First-principles data

r2SCAN predicts that tetragonal Al1 Li1 S2 (I-42d) has a mass per unit volume of 2.06 g/cc, an E_compound − E_competing phases of -87 meV atom⁻¹ and a cohesive energy of 4.24 eV/atom.
r2SCAN predicts that CuNb8Mo3O30(O2) (P1) has a bulk modulus B_0 of 109 GPa.
r2SCAN predicts that orthorhombic C2 Nb2 Ta1 (Immm) has a bulk modulus B_0 of 245 GPa.
r2SCAN gives monoclinic Al24 O48 W1 Y7 (C2) (remark: the magnetic order is undecided) a magnetization M of 0.04 μB/atom.